Simulation summary

formula; symmetry; system; theory; result
rhombohedral dibarium nitride; R-3m; -; rev-vdW-DF2; magnetic moment 0.00 μB/atom
hexagonal Hf-Co-Al compound Hf₆CoAl₂; P-62m; -; the Boltzmann equation for a metal (on r²SCAN's electron-phonon coupling, with PBEsol's spin-orbit correction); "mean free path of electrons at 300 K in r2SCAN, with any correction for spin-orbit coupling 1.6 nm; phonon-limited resistivity at 300 K 93.64 μΩ cm; resistivity at 300 K of a square wire 8 nm wide in r2SCAN, with any correction for spin-orbit coupling 46.6 μΩ cm; Drude lifetime of the electrons at 300 K in r2SCAN, with any correction for spin-orbit coupling 4.4 fs; ratio of the highest to the lowest resistivity by direction in r2SCAN, with any correction for spin-orbit coupling 4.95; phonon-limited resistivity at 300 K along the best direction in r2SCAN, with any correction for spin-orbit coupling 43.83 μΩ cm"
orthorhombic K-Au-Cd compound KAu₃Cd₂; Cmcm; -; Meep, on r²SCAN; "wire-grid extinction ratio at 193 nm 2.4 dB; wire-grid transmittance at 193 nm 15 %"
chalcopyrite cadmium germanium diphosphide; -; -; HSE06+D3; magnetic moment 0.00 μB/atom
NbO(PO4); Cc; -; r²SCAN, of the electrons alone, at long wavelengths; "birefringence 0.161; refractive index 1.919"
Y2NiMnO6; P21/c; -; r2SCAN meta-GGA; "density 5.97 g/cm³; energy above competing phases -41 meV/atom; cohesive energy 6.18 eV/atom"
Zr4CN; Imma; -; r2SCAN meta-GGA; formation energy -1.03 eV/atom
orthorhombic Sb1 Sc5 Se4; Immm; -; r²SCAN+rVV10; "shear modulus 46 GPa; Young's modulus 117 GPa"
NaB3H8; Pmn21; (210) surface; r²SCAN+rVV10; surface energy 0.23 J/m2
V2WO8; Cm; (010) surface; r2SCAN meta-GGA; surface energy 0.81 J/m2
monoclinic C1 N4 O2 Rb1; C2/c; start: HSE06; G₀W₀@HSE06 (with r²SCAN's spin-orbit coupling added); "least direct gap by G0W0 from HSE06 with spin-orbit coupling 4.46 eV; excess of the least direct gap over the band gap by G0W0 from HSE06 with spin-orbit coupling 0.03 eV"
tetragonal YPd₇As₂ (yttrium palladium arsenide); I4/mmm; (103) facet; r2SCAN meta-GGA; surface energy 1.20 J/m2